vdW-DF-cx gives TiAuIn2 in P4/mmm a minimum optical phonon frequency ω_min at the Γ point (imaginary modes negative) of 60.74 cm⁻¹.

EAM (force field) gives Pd2PtAg in P4/mmm a minimum optical phonon frequency ω_min at the Γ point (imaginary modes negative) of 78.06 cm⁻¹.

DFT (PBEsol) predicts that Sc2HfAu2 in P-3m1 has a minimum optical phonon frequency ω_min at the Γ point (imaginary modes negative) of 63.35 cm⁻¹.

DFT (PBEsol) gives MgZrIrAl in F-43m a minimum optical phonon frequency ω_min at the Γ point (imaginary modes negative) of 150.8 cm⁻¹, a one-third of the trace of the high-frequency dielectric tensor of 19.24, a lattice thermal conductivity at 300 K, averaged over x, y and z of 6.807 W/m·K, a direction-averaged lattice contribution to the thermal conductivity at 300 K with every element isotopically pure of 6.886 W/m·K, an orientationally averaged refractive index in the long-wavelength limit of 4.387 and a n_e − n_o of 0.000.

PET-OMAD-S (machine-learned potential) predicts that NaCaTeI in R3m has a minimum optical phonon frequency ω_min at the Γ point (imaginary modes negative) of 54.78 cm⁻¹, a lattice thermal conductivity at 300 K, averaged over x, y and z of 0.969 W/m·K, a basal-plane (⊥ c) lattice thermal conductivity at T = 300 K of 1.146 W/m·K, a c-axis lattice thermal conductivity at 300 K of 0.616 W/m·K and a direction-averaged lattice contribution to the thermal conductivity at 300 K with every element isotopically pure of 0.972 W/m·K.

Stillinger-Weber (force field) gives Hg2Zn2STe3 in Pm (at 2 GPa) a minimum optical phonon frequency ω_min at the Γ point (imaginary modes negative) of 34.22 cm⁻¹.

HSEsol predicts that ZrAl2 in P6/mmm (-4.5% uniaxial strain along [1-100]) has a minimum optical phonon frequency ω_min at the Γ point (imaginary modes negative) of 134.8 cm⁻¹.

r2SCAN meta-GGA predicts that In4Al4NAs7 in R3m has a minimum optical phonon frequency ω_min at the Γ point (imaginary modes negative) of 27.36 cm⁻¹.

DFT (PBEsol) gives NaCaCoH6 in F-43m a minimum optical phonon frequency ω_min at the Γ point (imaginary modes negative) of 191.1 cm⁻¹, a one-third of the trace of the high-frequency dielectric tensor of 4.204, an orientationally averaged refractive index in the long-wavelength limit of 2.050 and a n_e − n_o of 0.000.

DFT (PBEsol) gives HgAs2O6 in P-31m a minimum optical phonon frequency ω_min at the Γ point (imaginary modes negative) of 98.14 cm⁻¹ and a basal-plane (⊥ c) lattice thermal conductivity at T = 300 K of 9.382 W/m·K.

PET-OMat-S (machine-learned potential) gives Co2MoSi3 in P-4m2 a minimum optical phonon frequency ω_min at the Γ point (imaginary modes negative) of 197.1 cm⁻¹.

HSE06 hybrid DFT gives CuNb2Sb3 in P-4m2 a minimum optical phonon frequency ω_min at the Γ point (imaginary modes negative) of 94.07 cm⁻¹.

DFT (PBEsol) predicts that MgCd2Te3 in Cmc21 (fixed MgHg2Te3 cell) has a minimum optical phonon frequency ω_min at the Γ point (imaginary modes negative) of 29.62 cm⁻¹.

rVV10 gives B4P3N in Imm2 (+3% (010) biaxial strain, out-of-plane dimension fixed) a minimum optical phonon frequency ω_min at the Γ point (imaginary modes negative) of 96.05 cm⁻¹.

rVV10 gives WSnSSe3 in Pmn21 a minimum optical phonon frequency ω_min at the Γ point (imaginary modes negative) of 23.26 cm⁻¹.

DFT (PBEsol) predicts that SnPb2CGe2 in I-4m2 (+3.6% [001]/[110] shear strain) has a minimum optical phonon frequency ω_min at the Γ point (imaginary modes negative) of 33.58 cm⁻¹.

DFT-LDA gives HfCu2Zn in P4/mmm a minimum optical phonon frequency ω_min at the Γ point (imaginary modes negative) of 88.34 cm⁻¹.

HSE06 hybrid DFT predicts that CaLa2Zn in P4/mmm (-0.8% (100) biaxial strain) has a minimum optical phonon frequency ω_min at the Γ point (imaginary modes negative) of 78.69 cm⁻¹.

r2SCAN meta-GGA predicts that β-MoGe2 in I4/mmm (+3% shear strain between [001] and [100]) has a minimum optical phonon frequency ω_min at the Γ point (imaginary modes negative) of 181.4 cm⁻¹.

DFT (PBEsol) predicts that Zr2As in I4/mmm (fixed Ti2As cell) has a minimum optical phonon frequency ω_min at the Γ point (imaginary modes negative) of 122.1 cm⁻¹.

r2SCAN meta-GGA gives MnGeN2 (manganese germanium nitride) in P63/mmc a minimum optical phonon frequency ω_min at the Γ point (imaginary modes negative) of 65.88 cm⁻¹.

PET-OMat-S (machine-learned potential) gives Ru2CuAl3 in Cmmm a minimum optical phonon frequency ω_min at the Γ point (imaginary modes negative) of 133.2 cm⁻¹.

DFT (PBEsol) gives Ta4AlW5 in P4/mmm (-1% biaxial strain in the (001) plane) a minimum optical phonon frequency ω_min at the Γ point (imaginary modes negative) of 47.22 cm⁻¹.

PET-OMAD-S (machine-learned potential) gives CrB4 (chromium tetraboride) in Immm (-1.6% (001) biaxial strain) a minimum optical phonon frequency ω_min at the Γ point (imaginary modes negative) of 464.6 cm⁻¹.

r²SCAN+D3(BJ) predicts that N2H8AtCl in F-43m (under 3 GPa) has a minimum optical phonon frequency ω_min at the Γ point (imaginary modes negative) of 103.4 cm⁻¹, a one-third of the trace of the high-frequency dielectric tensor of 3.363, an orientationally averaged refractive index in the long-wavelength limit of 1.834 and a n_e − n_o of 0.000.

PET-OMat-S (machine-learned potential) predicts that TiSi2C3 in P3m1 (fixed TaSi2C3 cell) has a minimum optical phonon frequency ω_min at the Γ point (imaginary modes negative) of 133.3 cm⁻¹.

DFT (PBEsol) predicts that SrAgIn2Ge in I4mm has a minimum optical phonon frequency ω_min at the Γ point (imaginary modes negative) of 64.35 cm⁻¹.

EAM (force field) predicts that Ta2W3Mo2 in R-3m has a minimum optical phonon frequency ω_min at the Γ point (imaginary modes negative) of 120.6 cm⁻¹.

HSE06 hybrid DFT predicts that Cu3N in Pm-3m (+3% uniaxial strain along [111], other dimensions held) has a minimum optical phonon frequency ω_min at the Γ point (imaginary modes negative) of 99.77 cm⁻¹.

HSE06 hybrid DFT gives CsCl-type PdIn (uniaxial [111] strain of +2.25%, laterally clamped) a minimum optical phonon frequency ω_min at the Γ point (imaginary modes negative) of 117.2 cm⁻¹.

rev-vdW-DF2 predicts that CdSnSSe in P-6m2 (fixed CdPbSSe cell) has a minimum optical phonon frequency ω_min at the Γ point (imaginary modes negative) of -27.31 cm⁻¹.

MACE-MPA-0 (machine-learned potential) gives TlScF6 in R-3 (at 15 GPa) a minimum optical phonon frequency ω_min at the Γ point (imaginary modes negative) of -37.27 cm⁻¹.